{"compound": "α-Zr2N2S", "method": "r²SCAN", "formation energy [eV per atom]": -2.02}
{"compound": "AgBS2", "system": "(100)-cut slab, about 13 Å thick (on the ordered crystal's own axes)", "method": "GGA-PBEsol", "lattice constant a [Å]": 4.598, "lattice constant b [Å]": 7.132, "mean distance to the nearest neighbour [Å]": 1.972, "height between the outermost atoms [Å]": 11.52}
{"compound": "Hf3Zr2S6Te4", "space_group": "P1", "system": "neutral S monovacancy (site 4 of 6), 30-atom cell, from the pure elements", "method": "rVV10", "remark": "doubtful: it relaxed to a cell whose proportions differ from the given one's by over 8%", "formation energy [eV]": 3.75}
{"compound": "Ga2Al3P4As", "space_group": "Imm2", "system": "(010) surface, 3.9 Å film", "method": "HSE", "mean distance to the nearest neighbour [Å]": 2.298, "distance between the film's outermost nuclei [Å]": 3.318, "shortest distance between two atoms [Å]": 2.280}
{"compound": "Rb2PdI6", "space_group": "Fm-3m", "system": "(111) surface, 12.8 Å film", "method": "r²SCAN", "surface energy [J/m²]": 0.08}
{"compound": "Ti-Co-Pt-Al compound Ti3Co3Pt2Al2", "space_group": "C2/m", "method": "r²SCAN", "mean distance from Pt to its 13 nearest neighbours [Å]": 2.782}
{"compound": "RbK2OsO4", "space_group": "I-4m2", "method": "LDA+SOC", "largest spin moment on one atom [μB]": 0.510, "largest orbital moment on one atom, in size [μB]": 0.060}
{"compound": "Ga2SiSe", "space_group": "I-42d", "system": "(110) surface plane, 6.0 Å film", "method": "HISS", "remark": "doubtful: it includes the strain energy of another functional's geometry", "surface energy [J/m²]": 0.81}
{"compound": "W-Pt-In compound WPt9In2", "space_group": "P4/mmm", "system": "neutral In monovacancy, 24-atom cell", "method": "r2SCAN+SOC", "density of states within about 0.4 eV of the Fermi level [states/eV per atom]": 0.633}
{"compound": "K2AuSb", "space_group": "Cmcm", "system": "neutral Sb vacancy, 32-atom cell, from the pure elements", "method": "GGA-PBEsol", "remark": "doubtful", "formation energy [eV]": 2.51}
{"compound": "full-Heusler MnCo2Ge", "system": "Ti atom occupying a Co lattice site, 1 in 16", "method": "GGA-PBEsol", "remark": "doubtful", "lattice constant a [Å]": 5.680, "mean distance from the doped site to its 8 nearest neighbours [Å]": 2.515, "change in volume per atom [%]": 1.425}
{"compound": "V-W-Mo compound V3W3Mo2", "space_group": "Immm", "system": "(010) surface plane, 4.4 Å film", "method": "r²SCAN", "mean distance to the nearest neighbour [Å]": 2.498, "distance between the film's outermost nuclei [Å]": 2.266, "shortest distance between two atoms [Å]": 2.438}
{"compound": "Hf2NiCu3Al2", "space_group": "P3m1", "system": "Zr substituting for Hf (14-fold site), 1 in 8", "method": "r²SCAN", "lattice constant a [Å]": 4.156, "lattice constant c [Å]": 7.915, "mean distance from the doped site to its 14 nearest neighbours [Å]": 2.891, "change in volume per atom [%]": 0.262}
{"compound": "MgInAl", "space_group": "I4mm", "system": "neutral Al-on-Mg antisite, 27-atom cell", "method": "OFR2", "density of states within about 0.4 eV of the Fermi level [states/eV per atom]": 0.456}
{"compound": "Nb-Mo-Ru compound Nb6Mo5Ru", "space_group": "Immm", "system": "(001) surface plane, 13.5 Å film", "method": "HISS", "density of states within about 0.2 eV of the Fermi level [states/eV per atom]": 0.578}
{"compound": "MgGa2GeO6", "space_group": "C2/c", "system": "(010) surface plane, 10.4 Å film", "method": "HSE", "mean distance to the nearest neighbour [Å]": 1.809, "distance between the film's outermost nuclei [Å]": 10.37, "shortest distance between two atoms [Å]": 1.681}
{"compound": "Sr-Y-Ni-Ga compound SrY2Ni4Ga2", "space_group": "C2/m", "method": "MACE-MPA-0 (machine-learned potential)", "remark": "without LO-TO splitting", "highest zone-center phonon frequency [cm⁻¹]": 240}
{"compound": "tantalum oxide Ta2O5", "space_group": "Cmmm", "system": "H atom occupying an O lattice site (site 3 of 3), 10% H", "method": "GGA-PBEsol", "remark": "doubtful: the moment doesn't fit the electron count, so bands are partly filled on this k-mesh", "computed widest gap near the Fermi level [eV]": 2.396, "computed gap between filled and empty levels [eV]": 0.000, "expt.": "Ta2O5 (phase not stated): band gap 4.0 eV (n-type)"}
{"compound": "zirconium iridium nitride Zr3IrN", "space_group": "Cmcm", "system": "neutral Zr monovacancy (15-fold site), 30-atom cell, from the pure elements", "method": "GGA-PBEsol", "formation energy [eV]": 4.20}
{"compound": "Rh-Ni-Al compound Rh2NiAl", "space_group": "P4/mmm", "system": "Si atom occupying an Al lattice site, 1 in 8", "method": "GGA-PBEsol", "substitution energy [eV]": -0.09}
{"compound": "magnesium zinc nitride Mg2ZnN2", "space_group": "I4/mmm", "system": "(110) surface plane, 11.1 Å film", "method": "r²SCAN", "computed smallest direct gap [eV]": 1.249}
{"compound": "tetragonal YC2", "space_group": "I4/mmm", "system": "Ge substituting for C, 1 in 16", "method": "GGA-PBEsol", "density of states within about 0.4 eV of the Fermi level [states/eV per atom]": 0.263}
{"compound": "NbVMo2Pt8", "space_group": "Fmmm", "method": "r²SCAN", "formation energy [eV per atom]": -0.54}
{"compound": "SrCaNH", "space_group": "Imma", "method": "GGA-PBEsol", "formation energy [eV per atom]": -0.79}